Compound  Symmetry  Case  Functional  Result
MgAgSn  F-43m  on the lattice of MgCuSn  DFT-PBEsol  mean NN distance 2.665 angstrom; ⟨dNN⟩ (Ag site, 8-fold coordination) 2.665 angstrom
wurtzite beryllium oxide  -  -1.5% biaxial strain in the (0001) plane, other dimensions held  DFT-PBEsol  mean NN distance 1.626 angstrom; smallest first-neighbour distance of oxygen 1.626 angstrom; maximum first-shell bond length around oxygen 1.645 angstrom
tetragonal ZrCO4  I4_1/amd  on the lattice of ZrSiO4  DFT-PBEsol  mean NN distance 1.590 angstrom; ⟨dNN⟩ (C site, 4-fold coordination) 1.452 angstrom
Hf2TiN3  P-3m1  on the lattice of Hf2ZrN3  DFT-PBEsol  mean NN distance 2.246 angstrom; ⟨dNN⟩ (Ti site, 6-fold coordination) 2.229 angstrom
cubic lead sulfide (PbS)  Fm-3m  on the lattice of PbSe  DFT-PBEsol  mean NN distance 3.049 angstrom; ⟨dNN⟩ (S site, 6-fold coordination) 3.049 angstrom
cubic titanium nickel tin (TiNiSn)  F-43m  on the lattice of HfNiSn  DFT-PBEsol  mean NN distance 2.613 angstrom; ⟨dNN⟩ (Ti site, 4-fold coordination) 2.613 angstrom
trigonal InGaAlN3  P3m1  -2.4% biaxial strain in the (0001) plane, other dimensions held  DFT-PBEsol  mean NN distance 1.918 angstrom; smallest first-neighbour distance of indium 2.057 angstrom; maximum first-shell bond length around indium 2.145 angstrom
RuCuTi2  P4/mmm  on the lattice of RuCuAl2  DFT-PBEsol  mean NN distance 2.569 angstrom; ⟨dNN⟩ (Ti site, 14-fold coordination) 2.743 angstrom
bcc tantalum  -  +1.5% biaxial strain in the (001) plane, other dimensions held  DFT-PBEsol  mean NN distance 2.870 angstrom; smallest first-neighbour distance of tantalum 2.870 angstrom; maximum first-shell bond length around tantalum 2.870 angstrom
tetragonal In2AlN3  I-4m2  +3.6% uniaxial strain along [001], other dimensions held  DFT-PBEsol  mean NN distance 2.060 angstrom; smallest first-neighbour distance of nitrogen 1.958 angstrom; maximum first-shell bond length around nitrogen 2.176 angstrom
orthorhombic NbTiMo2  Cmmm  on the lattice of NbWMo2  DFT-PBEsol  mean NN distance 2.714 angstrom; ⟨dNN⟩ (Ti site, 8-fold coordination) 2.724 angstrom
tetragonal Na2HgI4  P-42m  on the lattice of Ag2HgI4  DFT (r2SCAN)  mean NN distance 2.851 angstrom; ⟨dNN⟩ (Na site, 4-fold coordination) 2.936 angstrom
cubic Ni2AgGe  Fm-3m  on the lattice of Ni2AgSn  DFT-PBEsol  mean NN distance 2.636 angstrom; ⟨dNN⟩ (Ge site, 8-fold coordination) 2.636 angstrom
wurtzite gallium nitride  P6_3mc  +1.6% biaxial strain in the (11-20) plane, other dimensions held  DFT-PBEsol  mean NN distance 1.963 angstrom; smallest first-neighbour distance of nitrogen 1.963 angstrom; maximum first-shell bond length around nitrogen 1.979 angstrom
monoclinic AlBN2  Cm  +1% biaxial strain in the (001) plane, other dimensions held  rev-vdW-DF2  mean NN distance 1.599 angstrom; smallest first-neighbour distance of aluminum 1.861 angstrom; maximum first-shell bond length around aluminum 1.935 angstrom
K2Te  Fm-3m  +2% biaxial strain in the (001) plane, other dimensions held  DFT-PBEsol  mean NN distance 3.545 angstrom; smallest first-neighbour distance of tellurium 3.545 angstrom; maximum first-shell bond length around tellurium 3.545 angstrom
Ni2Ga3  P-3m1  +2% biaxial strain in the (0001) plane, other dimensions held  DFT-PBEsol  mean NN distance 2.433 angstrom; smallest first-neighbour distance of gallium 2.428 angstrom; maximum first-shell bond length around gallium 2.937 angstrom
rhombohedral cadmium chloride (CdCl2)  R-3m  +2.4% biaxial strain in the (0001) plane, other dimensions held  PBE+D3(BJ)  mean NN distance 2.670 angstrom; smallest first-neighbour distance of cadmium 2.670 angstrom; maximum first-shell bond length around cadmium 2.670 angstrom
tetragonal GaAl2N3  I4/mmm  -2.25% biaxial strain in the (100) plane, other dimensions held  DFT-PBEsol  mean NN distance 1.990 angstrom; smallest first-neighbour distance of gallium 2.032 angstrom; maximum first-shell bond length around gallium 2.043 angstrom
tetragonal Ga2ScN3  I-4m2  on the lattice of Ga2AlN3  DFT-PBEsol  mean NN distance 1.914 angstrom; ⟨dNN⟩ (Sc site, 4-fold coordination) 1.997 angstrom
rhombohedral MgCdSe2  R3m  on the lattice of MgZnSe2  DFT-PBEsol  mean NN distance 2.489 angstrom; ⟨dNN⟩ (Cd site, 4-fold coordination) 2.543 angstrom
CdAs2  I4122  -2.4% biaxial strain in the (001) plane, other dimensions held  DFT-PBEsol  mean NN distance 2.515 angstrom; smallest first-neighbour distance of arsenic 2.448 angstrom; maximum first-shell bond length around arsenic 2.649 angstrom
hexagonal MoC2  P6/mmm  on the lattice of MoB2  DFT (r2SCAN)  mean NN distance 1.965 angstrom; ⟨dNN⟩ (C site, 3-fold coordination) 1.745 angstrom
rhombohedral InAlN2  R-3m  on the lattice of ScAlN2  DFT-PBEsol  mean NN distance 2.094 angstrom; ⟨dNN⟩ (In site, 6-fold coordination) 2.236 angstrom
cubic platinum diphosphide (PtP2)  Pa-3  on the lattice of NiP2  DFT-PBEsol  mean NN distance 2.147 angstrom; ⟨dNN⟩ (Pt site, 6-fold coordination) 2.263 angstrom
tetragonal NbTi3N4  P4/mmm  on the lattice of HfTi3N4  DFT-PBEsol  mean NN distance 2.116 angstrom; ⟨dNN⟩ (Nb site, 6-fold coordination) 2.164 angstrom
rhombohedral K2SrC2O6  R-3m  on the lattice of K2CaC2O6  DFT (r2SCAN)  mean NN distance 1.666 angstrom; ⟨dNN⟩ (Sr site, 6-fold coordination) 2.404 angstrom
tetragonal nickel monoaluminide (NiAl)  P4/mmm  on the lattice of NiCu  DFT-PBEsol  mean NN distance 2.465 angstrom; ⟨dNN⟩ (Al site, 12-fold coordination) 2.479 angstrom
D022 TiAl3  I4/mmm  +2% uniaxial strain along [110], other dimensions held  DFT-PBEsol  mean NN distance 2.699 angstrom; smallest first-neighbour distance of aluminum 2.699 angstrom; maximum first-shell bond length around aluminum 2.878 angstrom
cubic LiPd2Sn  Fm-3m  on the lattice of ScPd2Sn  DFT-PBEsol  mean NN distance 2.812 angstrom; ⟨dNN⟩ (Li site, 8-fold coordination) 2.812 angstrom
tetragonal BaCu2Se2  I4/mmm  -1.5% biaxial strain in the (001) plane, other dimensions held  DFT (r2SCAN)  mean NN distance 2.659 angstrom; smallest first-neighbour distance of selenium 2.488 angstrom; maximum first-shell bond length around selenium 2.488 angstrom
Zr2RuN  P63/mmc  on the lattice of Zr2RuC  DFT-PBEsol  mean NN distance 2.409 angstrom; ⟨dNN⟩ (N site, 6-fold coordination) 2.287 angstrom